Task: estimate the DFT-PBEsol result for CuZn3O4 in C2/m.
Answer: computed electronic band gap 0.0 eV